Q: What does r²SCAN give for BaCrTeO6 (space group #5)?
A: The Ba root mean square displacement (1D RMSD) at 298 K is 0.096 Å, the Cr root mean square displacement (1D RMSD) at 298 K is 0.077 Å, the Te root mean square displacement (1D RMSD) at 298 K is 0.072 Å and the O root mean square displacement (1D RMSD) at 298 K is 0.096 Å.

Task: estimate the r²SCAN result for the Mössbauer signal from 197Au nuclei in Na6PdAu2 (space group #166).
Answer: nuclear quadrupole splitting of Au -2.27 mm/s, principal component of the electric field gradient at the gold site -21.4 ×10²¹ V/m² and gold electric field gradient (EFG) asymmetry parameter 0.00

Task: estimate the r2SCAN+rVV10 result for the 197Au Mössbauer spectrum of Rb3AuClF (space group P21/m).
Answer: nuclear quadrupole splitting of Au -0.32 mm/s, principal component of the electric field gradient at the gold site -2.79 ×10²¹ V/m² and gold electric field gradient (EFG) asymmetry parameter 0.69

Q: What does r2SCAN + spin-orbit coupling give for GaGeSb (space group #164) (remark: The undoped crystal's own electrons and holes change the coefficient by 10 μV/K or more up to 10²⁰ per cm³ at 300 K, up to 10²⁰ at 600 K and up to 10²⁰ at 900 K, and the second set's often at heavier doping and lower temperature too. Those values hang on the overlap, and on giving electrons and holes the same relaxation time. r2SCAN can close a real gap)?
A: The thermopower S (undoped, T = 300 K) is 1 uV/K and the thermopower S (undoped, T = 600 K) is 0 uV/K.

Q: What does r²SCAN give for La5Ir2In2 (space group #64)?
A: The principal component of the electric field gradient at the iridium site is -37.0 ×10²¹ V/m², the iridium electric field gradient (EFG) asymmetry parameter is 0.54, the magnitude of e²qQ/h at the Ir site is 730 MHz and the maximum iridium nuclear quadrupole resonance (NQR) frequency is 382 MHz.

Task: estimate the HSE06 + spin-orbit coupling result for KYTe2 (space group #166).
Answer: thermopower S (undoped, T = 900 K) -41 uV/K

Q: What does r2SCAN+rVV10 with HSE06 band edges give for the cubic CoSi (110)/rhombohedral BiAlO3 (11-20) contact (remark: this method failed a lab check: a barrier's change between two metals on one substrate)?
A: The φBn is 0.71 eV.

Task: estimate the r2SCAN with HSE06 band edges result for Ho on AlGaSb2(110) (remark: this method failed a lab check: a barrier's change between two contacts on one III–V crystal; this method failed a lab check: a barrier's change between two nitrides or other such compounds on Si or Ge; 4f levels left out).
Answer: φBn 0.25 eV and φBp 0.59 eV